Calculated properties

| compound | symmetry | case | functional | remark | result |
|---|---|---|---|---|---|
| Cu<sub>2</sub>O(100) surface bearing 5.6 bridging OH groups per nm², representing the native oxide of copper | - | reaction O-H* + TiCl4 → O-TiCl3* + HCl, cell footprint 1.43 nm², gas pressure set to 10 Pa | transition-state theory on HSE06-D3(BJ)//r2SCAN+rVV10 | r2SCAN+rVV10 missed its lab check on sticking probabilities; includes a rearrangement of the surface; with estimated vibrations | Arrhenius activation energy for reaction from the adsorbed state (250 °C) 0.45 eV; log10 of the rate constant from the adsorbed state in s⁻¹ at 250 °C 8.0 |
| a regular Si-O bond near the interface of SiO2 on the polar faces of GaN | - | 1.3 Å into the amorphous SiO2 from interface 1, the Ga face, (0001), of GaN against SiO2, total charge 0, reaction: among the atoms of Si-O + H2, a step that breaks Ga-O and H-H and forms Ga-H and O-H | r2SCAN + transition-state theory with a kT/h prefactor | one path at one site in one model; a more direct path may be much lower; not checked against measurements | log10(k<sub>f</sub>/s⁻¹) with zero-point energy correction at 125 °C -21.1; log10(k<sub>f</sub>/s⁻¹) with zero-point energy correction at 400 °C -7.0; log10 k_−1 (k_−1 in s⁻¹, reverse step, ZPE-corrected) at 125 °C -16.4; log10 k_−1 (k_−1 in s⁻¹, reverse step, ZPE-corrected) at 400 °C -4.2 |
| (111)-oriented silicon in which every top surface atom carries one H atom | - | etch step (*Si)GeHF2 + HCl(g) → *SiH + GeHClF2(g) (HCl breaking the last Ge-Si back bond), supercell cross-section 1.15 nm² | r2SCAN+rVV10 | - | final-state length of the newly formed Si–H bond 1.50 Å |
| free-standing (001) slab of polar orthorhombic (Pca21) HfO<sub>2</sub> with 2 cation layers | - | bare surfaces, in-plane lattice vectors optimized, as-cleaved areas, polar c-axis, faces assigned from the as-cleaved polarization | r2SCAN+rVV10 | not checked against measurements; the film left that phase as it relaxed, and what it became depends on the search | effective coordination number in cation layer 1, counted from the positively polarized surface 4.9; effective coordination number in cation layer 2, counted from the positively polarized surface 4.9 |
| intermediate minimum on the potential energy surface for the gas-phase ligand exchange IrCl(CO)<sub>3</sub> + BH<sub>3</sub> → IrH(CO)<sub>3</sub> + BH<sub>2</sub>Cl | - | spin singlet, original and newly formed bonds coexisting | r2SCAN-D4//ωB97X-D3(BJ) | not checked against measurements | enthalpy relative to the separated reactants at 298 K -95.5 kJ mol⁻¹ |
| C | Fd-3m, #227 | substitutional Au dopant (Au<sub>C</sub>), lowest formation energy configuration for each q | hybrid DFT (HSE06) | the spin is unsure | minimum principal component of the elastic dipole tensor, charge state -1, Fermi level at the valence band maximum (positive for expansion) 41.6 eV; middle eigenvalue of the elastic dipole tensor, charge state -1, E<sub>F</sub> at the valence band maximum (positive for lattice expansion) 41.6 eV; maximum principal elastic dipole, charge -1, E<sub>F</sub> − E<sub>VBM</sub> = 0 (positive for expansion) 56.3 eV |
| amorphous indium gallium zinc oxide with an atomic ratio of In:Ga:Zn = 3:1:1 | - | In atom (with a share of the trapped electrons; neighbours O at 2.16, 2.20, 2.25 and 2.27 Å; nearest metal In at 2.78 Å; 1.99 Å from the defect) at an O vacancy holding one H (charge -1; as H on metal; the missing O was bonded to 3 In; nearest metals In at 1.8 Å, In at 2.0 Å, In at 2.5 Å, Zn at 2.6 Å and In at 3.6 Å) | HSE06 on r2SCAN geometries | such values missed their lab check, which had only other elements; a learned potential made the glass; metals trap two of the electrons, and in HSE06 such forms are almost never as stable as charge +1 | C_Q(¹¹⁵In) -182 MHz; quadrupolar asymmetry parameter η<sub>Q</sub> 0.77 |
| L12 Al<sub>3</sub>Sc | - | Mo-on-Al substitution (Mo<sub>Al</sub>) | DFT-PBEsol | not checked against measurements | minimum principal component of the elastic dipole tensor (positive = expansive) -0.2 eV; intermediate eigenvalue of the elastic dipole tensor (positive for lattice expansion) -0.2 eV; largest eigenvalue of the defect force-dipole tensor (positive when the defect expands the lattice) 4.0 eV |
| a rearranged form of amorphous InGaZnO4 with OH, after adsorbing 5.2 HCl per nm² | - | 1.16 nm² cell | r2SCAN+rVV10 | a rebuilt layer, which a real surface needn't reach; one patch of a glass that a learned potential made | valence band maximum of the slab's upper half relative to vacuum -7.72 eV; local LUMO energy in the slab's upper half (vacuum level as zero) -4.90 eV |
| amorphous indium gallium zinc oxide with an atomic ratio of In:Ga:Zn = 5:1:6 | - | O atom (bonded to 1 Ga and 3 Zn; 3.99 Å from the defect) at an O vacancy holding one H (charge -1; as H on metal; the missing O was bonded to 1 In, 1 Ga and 2 Zn; nearest metals Zn at 2.0 Å, In at 2.1 Å, Zn at 2.3 Å, Ga at 2.4 Å and Zn at 2.9 Å) | DFT (r2SCAN) | such values missed their lab check; a learned potential made the glass; it may ionize in a larger cell; metals trap two of the electrons, and in HSE06 such forms are almost never as stable as charge +1 | ¹⁷O C_Q 4.58 MHz; quadrupolar asymmetry parameter η<sub>Q</sub> 0.28 |
| NiAl | Pm-3m, #221 | nitrogen-oxygen complex with each atom occupying its own nickel vacancy in an off-centre position, CsCl-type host, supercell of 108 lattice sites, solutes separated by 4.30 Å and their sites by 4.96 Å, no host atom neighbouring both, N surrounded by 4 Al and 1 Ni, O by 3 Al and 1 Ni | DFT (r2SCAN) | - | change in relaxation volume upon pair formation 0.7 Å³; largest displacement among the host lattice atoms 0.30 Å; Bader charge on N -2.23 e; minimum N-Al distance 1.92 Å; displacement of N from the ideal lattice site 1.23 Å; Bader charge on O -1.68 e |
| gas-phase reaction e + C<sub>5</sub>F<sub>12</sub> → CF<sub>3</sub>CF<sub>2</sub>CFCF<sub>2</sub>CF<sub>3</sub> + F⁺ + 2e | - | parent molecule: perfluoropentane | r2SCAN-D4//ωB97X-D3(BJ) | - | E<sub>th</sub> (thermochemical, 0 K) 22.19 eV |
| Ru(0001) fully covered with fcc-site H | - | O atom (bonded to N) of intact adsorbed NO, surface coverage 0.99 nm⁻² | r2SCAN+rVV10 | a bond of the surface opens | O-N bond distance 1.20 Å; height z (z = 0 at the top heavy atom of the adsorbate-free surface) 2.7 Å |
| amorphous Al<sub>2</sub>O<sub>3</sub> surface with an OH density of 7.2 nm⁻² | - | reaction Mo(C6H6)2 → Mo(C6H6)* + C6H6 at a full inhibitor layer of acetic acid (bound by AcOH + OH* → C2H3O2* + H2O; 5.4 per nm²), simulation cell cross-section 1.11 nm² | HSE06-D3(BJ)//r2SCAN+rVV10 | not checked against measurements; a structure isn't fully relaxed; one patch of a glass that a learned potential made; the reference layer relaxed to a lower form; the separated products may be too high; the slab has a lower form | reaction energy from the separated reactants to the separated products 3.50 eV |
| HBr-mediated In–O bond scission in the In<sub>2</sub>O<sub>3</sub> model cluster In(OH)<sub>2</sub>(H<sub>2</sub>O)-OIn(OH)<sub>2</sub>(H<sub>2</sub>O) in water | - | explicit solvation by 3 extra waters, 1 molar etchant in preassociated form, bond from metal to entering group formed first | ωB97M-V/SMD//B3LYP-D4 | this method missed its lab check; a structure keeps a stray imaginary mode; the metal has fewer neighbors than in many solids, so may react far more easily than its film; the metal may hold too few waters; ωB97M-V's barriers on metals are below measured ones; forms with a further bridge, which can be much lower, were left out | contribution of the gas-phase electronic energy to Δ‡G at T = 25 °C 22.0 kJ mol⁻¹; solvation contribution to the Gibbs free energy of activation (implicit solvent, 25 °C) 9.2 kJ mol⁻¹; ZPE correction to the activation free energy at 25 °C -0.2 kJ mol⁻¹; finite-temperature enthalpy correction to the Gibbs free energy barrier (without ZPVE) at 25 °C -3.8 kJ mol⁻¹; −TΔ‡S (25 °C) 7.5 kJ mol⁻¹ |
| bixbyite In<sub>2</sub>O<sub>3</sub> | - | O self-interstitial paired with the H interstitial (O<sub>i</sub>–H<sub>i</sub>), charge -1, atom: In with 6 O at 2.03 to 2.22 Å, 4.2 Å from the defect | HSE06 ΔSCF on r2SCAN geometries | such values missed their lab check, which had only other elements | In 3d binding energy shift with respect to the corresponding site in the pristine bulk -0.52 eV; In 3d BE shift referenced to the mean over In sites in the pristine host -0.56 eV |
| α-cristobalite SiO<sub>2</sub>(101) with a single-silanol density of 4.9 nm⁻² | - | reaction O-H* + SiMe3(NHSiMe3) → O-SiMe2(NHSiMe3)* + CH4 (first ligand exchange), slab area 1.63 nm² per cell | transition-state theory on r2SCAN+rVV10 | this method missed its lab check on barriers | decadic logarithm of the unimolecular rate constant (s⁻¹) for reaction of the adsorbed complex at 100 °C -11.6; decadic logarithm of the unimolecular rate constant (s⁻¹) for reaction of the adsorbed complex at 200 °C -6.6; decadic logarithm of the unimolecular rate constant (s⁻¹) for reaction of the adsorbed complex at 300 °C -3.4; decadic logarithm of the unimolecular rate constant (s⁻¹) for reaction of the adsorbed complex at 400 °C -1.1 |
| amorphous indium gallium zinc oxide with an atomic ratio of In:Ga:Zn = 4:2:3 | - | O atom (bonded to 4 Zn; 2.54 Å from the defect) at interstitial H (charge -1; as H on metal; nearest metals In at 1.8 Å, Zn at 2.3 Å, In at 2.8 Å, Zn at 3.0 Å and Zn at 3.1 Å) | DFT (r2SCAN) | such values missed their lab check; a learned potential made the glass; usually not the lowest form at this charge | ¹⁷O C_Q -2.74 MHz; quadrupolar asymmetry parameter η<sub>Q</sub> 0.78 |
| gas-phase reaction InH2(NHtBu) → InH2 + NHtBu | - | - | PBE0-D3(BJ) | not checked against measurements | bond strength as the dissociation enthalpy at T = 298 K 283.8 kJ mol⁻¹; reaction entropy at 298 K and 1 bar 172 J/(mol K) |
| MnP-type NiSi(010) / about 10 Å of melt-quenched TiN / MnP-type NiSi(010) junction | - | lowest-energy of 3 small samples, layers listed bottom to top, close-packed rows parallel | PBEsol + Landauer transport | the same calculation in r2SCAN missed its lab check on sharp joins of pure metals; a learned potential made the glass | area-normalized resistance 5.74 fΩ m²; mean reflection coefficient for electrons 76.8 %; Landauer conductance per unit cross-sectional area 0.1338 ×10¹⁵ S/m² |
| Cu<sub>3</sub>Al | Pmmn, #59 | V_CuV_Al, a < b setting | DFT (r2SCAN) | this method missed its lab check on diffusion in compounds; its lowest form is 2 × Cu vacancy plus Cu on Al's site | effective defect formation energy in the stoichiometric compound at 300 °C 2.31 eV |
| NiAs-type PtBi | P63/mmc | averaged over orientations, single crystal with fully diffuse surfaces | PBEsol + a Boltzmann size-effect model | not checked against measurements; its bulk resistivity comes from a calculation that missed its lab check | thin-film resistivity at 295 K and 5 nm thickness 20.7 μΩ-cm; thin-film resistivity at 295 K and 10 nm thickness 15.9 μΩ-cm; thin-film resistivity at 295 K and 20 nm thickness 13.4 μΩ-cm; thin-film resistivity at 295 K and 50 nm thickness 11.9 μΩ-cm |
| L12 ZrRh<sub>3</sub> | - | - | RPBE + Boltzmann transport | the same calculation in r2SCAN missed its lab check | ρ<sub>ph</sub>(295 K) 13.6 μΩ-cm; ρ<sub>ph</sub>(373 K) 17.3 μΩ-cm; ρ<sub>ph</sub>(673 K) 31.0 μΩ-cm |
| gas-phase reaction Si(CH3)3(NHSi(CH3)3) + SiH(OSiH3)3 → SiH(CH3)3 + Si(CH3)3(NHSi(OSiH3)3) | - | second reactant: a molecular model of a hydride; surface modeled: silica | transition-state theory with Eckart tunneling on ωB97M-V//ωB97X-D3(BJ) | not checked against measurements | log10 of the ratio of reaction rate to collision rate at 100 °C in the high-pressure limit -26.5; log10 of the ratio of reaction rate to collision rate at 200 °C in the high-pressure limit -22.7; log10 of the ratio of reaction rate to collision rate at 300 °C in the high-pressure limit -20.2; log10 of the ratio of reaction rate to collision rate at 400 °C in the high-pressure limit -18.4 |
| thermal ALD of RhAl on Al/Rh-terminated RhAl(110) from [RhCl(PF3)2]2, then Al(CH3)3 | - | doses: 10 Pa for 2 s then 100 Pa for 10 s, with 5 s purges | a mean-field microkinetic model on r2SCAN+rVV10//rev-vdW-DF2 (worse than guessing on published processes) | this model missed its lab check; growth from the precursor alone may be false; saturation is unsure, as dense layers rebuild the surface; self-limited growth, with solid C favoured; not yet steady | net Al atom uptake per ALD cycle at 200 °C 0.16 atoms/nm²; net Rh atom uptake per ALD cycle at 200 °C 0.17 atoms/nm² |
| gaseous SiH2(SMe2)⁺ | - | doublet, cation of: (dimethyl sulfide)dihydridosilicon | ωB97X-D3(BJ) | - | Si–H interatomic distance (central atom to ligand) 1.479 Å; distance between Si and S 2.218 Å; angle H-Si-H 116 degrees; hydrogen–silicon–sulfur angle 103 degrees |
| AlBr on W(110) | - | - | rev-vdW-DF2 | this method missed its lab check | adsorbate binding energy (negative = attractive) -2.85 eV; formation energy, ΔE<sub>form</sub>, using solid Al, HBr gas and H<sub>2</sub> gas as references -2.47 eV |
| Ge | Fd-3m, #227 | antimony at a substitutional germanium site at the extrinsic stacking fault on the (111) plane, defect charge +1, its bulk site taken as zero | PBEsol on rescaled r2SCAN geometries (VASP) | not checked against measurements | site energy at 1.2 Å from the fault center (cubic stacking) -0.025 eV; site energy at 2.0 Å from the fault center (hexagonal stacking) -0.052 eV |
| the gas-phase reaction Rh(acac)3 → Rh(acac)2(CH3) + CH3C(O)CHCO | - | acac: acetylacetonate | RPBE//PBE0-D3(BJ) | the same calculation in ωB97M-V missed its lab check on main-group barriers; a bond opens before this saddle, over an unknown barrier | one-step enthalpy of activation, 298 K 224.1 kJ mol⁻¹ |
| rock salt AlN with Be on 8.33% of the cation sites and O on 8.33% of the anion sites | - | stress-free, one quasi-random Al44Be4N44O4 cell | DFT (LDA) | not checked against measurements | a-axis length 3.995 Å |
| phosphorus incorporated at one Si lattice site 0.4 Å beneath the TaSi<sub>2</sub>(10-12) surface (Si-terminated) | - | - | rev-vdW-DF2 | this method missed its lab check on pure metals | substitutional incorporation energy (P source: gaseous PH<sub>3</sub> minus 3/2 H<sub>2</sub>, Si sink: crystalline Si) -1.09 eV; E<sub>segr</sub> from a like site at 4.2 Å depth to this site (negative if exothermic) -0.66 eV |
| Si–N bond cleavage by aqueous HF<sub>2</sub>⁻ in the silicon nitride cluster model Si(NHSiH<sub>3</sub>)(NH<sub>2</sub>)<sub>2</sub>-NHSiH<sub>3</sub> | - | 3 additional explicit water molecules, 1 M etchant, associative mechanism | ωB97M-V/SMD//B3LYP-D4 | this method missed its lab check; in ωB97M-V/SMD it lies below a neighboring minimum, so is no barrier from that side | ΔG(TS3, H transfer) vs. separated reactants at 25 °C 40.6 kJ mol⁻¹ |